Simulation summary

1. CrFO (Pmn2_1), element: Cr: r2SCAN+U+V (U and V by linear response) highest r2SCAN+U+V on-site magnetic moment 2.39 Bohr magnetons
2. CrF4Ra (I4/mcm): r2SCAN+U atomic volume 18.1 Å^3/atom